First-principles data

Calculations on an O atom (bonded to 3 In and 1 Zn; 3.38 Å from the defect) at interstitial H (charge -1; as a hydroxyl; nearest metals In at 2.5 Å, In at 2.7 Å, Ga at 2.8 Å, In at 2.8 Å and In at 2.9 Å) in amorphous In-Ga-Zn-O (In:Ga:Zn = 2:2:1) with r2SCAN (remark: such values missed their lab check; a learned potential made the glass; metals trap two of the electrons, and in HSE06 such forms are almost never as stable as charge +1) yield a ¹⁷O C_Q of -2.28 MHz and an asymmetry parameter η of the electric field gradient tensor of 0.34. With r2SCAN+rVV10//rev-vdW-DF2, we obtain for PtI₄ (space group Pbca) (remark: not checked against measurements) an E_form (from solid Pt and I₂ gas) of -0.5 eV atom⁻¹. Calculations on gaseous BCl(NMe3)⁺ (doublet, cation of: chloro(trimethylamine)boron) with ωB97X-D3(BJ) yield a charge on the B atom from Hirshfeld population analysis (HPA) of 0.21 e, a charge on the Cl atom from Hirshfeld population analysis (HPA) of 0.08 e, a Hirshfeld charge on the trimethylamine ligand of 0.71 e, an integrated spin density on the B atom (Hirshfeld partitioning) of 0.74, an integrated spin density on the Cl atom (Hirshfeld partitioning) of 0.12 and a Hirshfeld spin population on the trimethylamine ligand of 0.14. With PBEsol on rescaled r2SCAN geometries, we obtain for a freestanding [21̄1̄0]-oriented nanowire, 0.61 nm in diameter, of TaN (space group P6̄m2) (8 atoms per repeat, as Ta4N4) (remark: not checked against measurements) an excess energy with respect to bulk at 0 K of 1.457 eV atom⁻¹ and an excess energy normalized by the nominal surface area at 0 K of 3.34 J/m2. With r2SCAN+rVV10, we obtain for polar orthorhombic ZrO₂ (space group 29) with cation-site Fe at 18.8% and compensating O vacancies on 4.69% of the O sublattice (stress-free, one quasi-random Zr26Fe6O61 cell, single domain, axis 1 the long one and 3 along the polarization as counted from fluorite) (remark: not checked against measurements) a piezoelectric coefficient d33 of -9.5 pm/V, a piezoelectric coefficient d31 of -5.9 pm/V, a piezoelectric coefficient d32 of -7.6 pm/V, a piezoelectric coefficient d15 of 0.3 pm/V, a piezoelectric coefficient d24 of 19.8 pm/V and a d33,f (clamped film, along c) of -12.41 pm/V. Calculations on the reaction Co(iPr-dad)* → Co(CH3CH(CH3)NCHCNCH(CH3)CH3)* + H* on Co/Si-terminated CoSi(100) (iPr-dad: 1,4-diisopropyl-1,4-diazabutadiene) with r2SCAN+rVV10//rev-vdW-DF2 (remark: this method puts whole depositions too far uphill; the energy of spin polarization is rev-vdW-DF2's; the slab's lower magnetic state isn't used) yield a surface reaction energy ΔE, each adsorbate in its own cell of -0.21 eV. With HSE06, we obtain for Cl on C's site next to interstitial H in 4H-SiC (space group P63mc) (in its lowest form at each charge) (remark: not checked against measurements) a lowest diagonal component of the elastic dipole tensor in its principal axes, for charge state +2 and a Fermi level at the valence band edge (positive if it swells the crystal) of 12.7 eV, an intermediate principal double-force moment of the defect (elastic dipole, positive = expansive), charge +2, Fermi level at the top of the valence band of 21.5 eV and a maximum principal elastic dipole, charge +2, EF − E_VBM = 0 (positive for expansion) of 22.8 eV. Calculations on the gas-phase electron-impact dissociative ionization CoHF + e⁻ → H⁺ + CoF + 2e⁻ with CCSD(T)//ωB97X-D3(BJ) (remark: not checked against measurements; a ground state's spin is unsure) yield a thermodynamic threshold (T = 0 K) of 16.66 eV. Calculations on SiH3OC(CH3)(CHC(CH3)(O)) adsorbed on Mo(110) with RPBE//rev-vdW-DF2 (remark: the same calculation in rev-vdW-DF2 missed its lab check; a lower, chelated state may have been missed; some starts fell apart, so it may be short-lived) yield an adsorption energy E_ads (negative = bound) of -2.34 eV and an E_form using CH₄, H₂O, SiH₄ and H₂ gases as references of 3.87 eV. Calculations on the elementary step PF₃* → PF₂* + F* on Si-terminated MoSi₂(101̄1) (hexagonal phase) with optB88-vdW//rev-vdW-DF2 (remark: the same calculation in rev-vdW-DF2 missed its lab check) yield an activation energy (Ea) relative to the adsorbed reactant state of 0.42 eV and a transition-state energy referenced to the vapor-phase reactant of -0.62 eV. Calculations on a Ga atom (bonded to 4 O; 3.74 Å from the defect) at an O vacancy holding one H (charge +1; as H on metal; the missing O was bonded to 3 In; nearest metals In at 2.1 Å, In at 2.1 Å, In at 2.2 Å, Zn at 2.9 Å and Ga at 3.4 Å) in a-InGaZnO₄ obtained at a quenching rate of 3 K ps⁻¹ with r2SCAN (remark: not checked against measurements; a learned potential made the glass; without the cell's charged background, about 0.2 eV higher per unit of positive charge; with the core hole its sign may differ) yield an initial-state ΔBE(Ga 1s) vs. the Ga mean in the defect-free film of 0.65 eV and an initial-state Ga 1s core-level shift (CLS) from the same atom's binding energy in the pristine structure of 0.08 eV. With harmonic transition-state theory on RPBE//rev-vdW-DF2, we obtain for H atom transfer from adsorbed CH₃CHCH₂ to the Si-terminated CoSi₂(111) surface, leaving CH₃CHCH* (remark: the saddle has no imaginary mode on a rigid slab; the reactant is unbound in this method, so this means little) a log10(kf/s⁻¹) at 200 °C of 5.9, a log10(kf/s⁻¹) at 300 °C of 7.0 and a log10(kf/s⁻¹) at 400 °C of 7.8. With LDA, we obtain for 12.5 cat.% Ce-doped tetragonal HfO₂ (P42/nmc), dopants filling adjacent cation planes in turn normal to the polar-phase c axis (stress-free, Hf28Ce4O64 cell) (remark: the same calculation in r2SCAN+rVV10 missed its lab check; the tetragonal cell is distorted, and is tetragonal only on average) a mean static k value at fixed strain of 29.0, a lowest principal static dielectric constant at constant strain of 25.8, a second-largest principal static permittivity at constant strain of 30.1 and a maximum principal value of the clamped static dielectric tensor (constant strain) of 31.0. Calculations on the P21/c monoclinic phase of Hf₀.₅Zr₀.₅O₂ with Mg dopants at 9.38% of cation sites and charge-neutralizing O vacancies at 4.69% of sites (stress-free, one quasi-random Zr15Hf14Mg3O61 cell) with PBEsol (remark: not checked against measurements) yield a ΔE vs. Pca2_1 of -49.5 meV per formula unit. Calculations on the surface reaction PF(ads) → F(ads) + P(ads) on Si-terminated NiSi₂(111) with optB88-vdW//rev-vdW-DF2 (remark: the same calculation in rev-vdW-DF2 missed its lab check) yield an activation energy (Ea) relative to the adsorbed reactant state of 0.40 eV. Calculations on MoCl5 adsorbed on a full inhibitor layer of bis(dimethylamino)dimethylsilane (bound by SiMe2(NMe2)2 + H* → SiC4H12N* + C2H7N; 2.3 per nm²) on hydroxylated m-ZrO₂(1̄11) surface (4.5 bridging OH/nm²) (1.33 nm² cell) with r2SCAN+rVV10 (remark: not checked against measurements; the reference layer relaxed to a lower form) yield an adsorption energy of the intact molecule, negative when bound of -0.43 eV. Calculations on the band of the antisymmetric Hf-Cl stretch of Cl bonded to Hf (2 modes per cell) at the reacting site after the step HfCl4 → HfCl3* + Cl* on bare Al(111) (1.1 nm² cell) with r2SCAN+rVV10 (remark: the product may have lower forms) yield a mean length of the bonds involved in the stretch of 2.332 angstrom and a Cartesian IFC between the bonded atoms in the bond direction of 13.0 eV/Å². With PBEsol, we obtain for O-substituted wurtzite Al₀.₇₅Sc₀.₂₅N (anion-site fraction 6.25%) with compensating cation vacancies (cation-site fraction 2.08%) ((0001) film at -1% biaxial strain, one quasi-random Al35Sc12N45O3 cell) (remark: the same calculation in r2SCAN+rVV10 missed its lab check) a squared thickness-mode coupling factor k_t² of 11.9 %. With r2SCAN+rVV10, we obtain for layered hexagonal (held flat) Ga0.75Sc0.25N with Gd on 12.5% of the cation sites (stress-free, one quasi-random Ga30Sc12Gd6N48 cell) (remark: not checked against measurements) an energy difference from the wurtzite phase, E − E_wurtzite of 200.5 meV per formula unit. With HSE06, we obtain for H_ad on free-standing ML 2H-MoTe₂ a stable charge state at midgap Fermi level of 1 e, an upper end of the range of stable charges of 1 e and a lowest stable charge state of -1 e. Calculations on gaseous ZnMe(GeH3)⁺ (doublet, cation of: (germyl)(methyl)zinc) with ωB97X-D3(BJ) yield a zero-point energy of 1.570 eV. With r2SCAN-D4//ωB97X-D3(BJ), we obtain for the ionizing electron–Pt(OH) collision yielding OH⁺ + Pt + 2e in the gas phase (remark: not checked against measurements; a ground state's spin is unsure) a thermodynamic threshold (T = 0 K) of 16.31 eV. Calculations on thermal ALD of RuSi on Ru/Si-terminated CsCl-type RuSi(110) from [RuCl2(CO)3]2, then SiHCl3, then H2 (doses: 10 Pa for 2 s then 100 Pa for 10 s then 100 Pa for 10 s, with 5 s purges) with a mean-field microkinetic model on r2SCAN+rVV10//rev-vdW-DF2 (worse than guessing on published processes) (remark: this model missed its lab check; growth from the precursor alone may be false; the model has no sink for the precursor's carbon, so any that stays limits growth; no sign that the precursor is stable; some by-products' volatility is assumed; a dose's limit may be the assumed depth at some temperatures) yield an upper temperature limit of the ALD window (scanned from 50 to 400 °C) of 275 °C. With r2SCAN, we obtain for a vacancy of O next to a vacancy of O in alpha-Al2O3 (space group R-3c) (charge +2, atom: Al with 5 O at 1.82 to 1.94 Å, 2.1 Å from the defect) (remark: the vacancy's electrons may be shared out unevenly) a ground-state Bader charge of Al of 2.46 e and a change in Al Bader charge relative to the perfect crystal of -0.05 e. With r2SCAN+rVV10//rev-vdW-DF2, we obtain for the reaction Al(hfac)I2* → Al(hfac)I* + I* on Al-terminated θ-CuAl2(001) (hfac: hexafluoroacetylacetonate) (remark: this method puts whole depositions too far uphill; an adsorbate has partly split) a surface reaction energy ΔE, each adsorbate in its own cell of -0.28 eV. With r2SCAN+rVV10, we obtain for ZrO₂ in the tetragonal P42/nmc phase with 6.25% cerium substitution on the cation sublattice (clamped to the polar phase's (111) plane at 0% biaxial strain, in its own lowest orientation, one quasi-random Zr30Ce2O64 cell) an effective coordination number around Ce of 7.5, an average bond length of Ce of 2.293 angstrom, an effective coordination number around Zr of 6.6, an average bond length of Zr of 2.157 angstrom, an effective coordination number around O of 3.3 and an average bond length of O of 2.165 angstrom. With r2SCAN, we obtain for an O atom (bonded to 3 In; 3.11 Å from the defect) at an O vacancy holding one H (charge -1; as H on metal; the missing O was bonded to 3 In; nearest metals In at 1.4 Å, In at 1.9 Å, In at 2.3 Å, In at 3.1 Å and In at 3.8 Å) in amorphous In₂O₃ (remark: not checked against measurements; a learned potential made the glass; metals trap two of the electrons, and in HSE06 such forms are almost never as stable as charge +1; without the cell's charged background, about 0.2 eV higher per unit of positive charge; with the core hole its sign may differ) an initial-state ΔBE(O 1s) vs. the O mean in the defect-free film of -0.41 eV and an initial-state O 1s core-level shift (CLS) from the same atom's binding energy in the pristine structure of -0.36 eV. With LAK + defect scattering theory, we obtain for interstitial O in AuAl (space group P21/m) (cell with β = 92°) (remark: not checked against measurements; a host atom left its site as it relaxed) a direction-averaged residual resistivity per atomic percent in the dilute limit of 17.8 μΩ cm per at.%. With HSE06 (partly with r2SCAN force constants) + T-matrix and Boltzmann transport, we obtain for a vacancy on the N sublattice of β-Si₃N₄ (space group P6₃/m) (2c (on the threefold axis) N site, charge +1, no free-carrier scattering, 1e20 defects/cm³, averaged over directions) (remark: the same calculation in r2SCAN missed its lab check on dopants that give free carriers; the defect's scattering is probably a little low; this method makes the pure crystal's conductivity far too high; a lower structure may have been missed; this charge state may not be the stable one) a lattice contribution to the thermal conductivity at 200 K of 153 W m⁻¹ K⁻¹, a lattice contribution to the thermal conductivity at 400 K of 80.4 W m⁻¹ K⁻¹ and a lattice contribution to the thermal conductivity at 600 K of 55.6 W m⁻¹ K⁻¹. Calculations on acac adsorbed on Ru(0001) (acac: acetylacetonate) with rev-vdW-DF2 yield a minimum bond length from adsorbed-species carbon to surface ruthenium of 2.16 angstrom, a minimum bond length from adsorbed-species oxygen to surface ruthenium of 2.15 angstrom, a maximum C-C bond length within the adsorbate of 1.51 angstrom and an intra-adsorbate C–O bond length of 1.39 angstrom. With r2SCAN, we obtain for the N–vacancy complex (NAs–VGa) in GaAs (charge -3, atom: As with 3 Ga at 2.41 to 2.42 Å, 2.2 Å from the defect) a ground-state Bader charge of As of -0.52 e and a change in As Bader charge relative to the perfect crystal of 0.15 e. With LAK on r2SCAN geometries, we obtain for a Ga atom (neighbours O at 1.82, 1.87, 1.92 and 1.98 Å; nearest metal Ga at 2.84 Å; 1.67 Å from the defect) at an O vacancy (charge +1; the missing O was bonded to 3 Ga; nearest metals Ga at 1.7 Å, Ga at 1.7 Å, Ga at 1.9 Å, Ga at 3.2 Å and Zn at 3.3 Å) in amorphous Ga-Zn oxide (Ga:Zn = 5:1) (remark: not checked against measurements; a learned potential made the glass; the isotropic part lacks core polarization; this form is never the stable one in HSE06) an isotropic ⁶⁹Ga hyperfine interaction A_iso of 564 MHz, a ⁶⁹Ga principal hyperfine coupling (smallest in magnitude) of 535 MHz, a gallium-69 principal hyperfine parameter A of intermediate magnitude of 536 MHz and a largest-magnitude principal value of the ⁶⁹Ga hyperfine tensor of 621 MHz.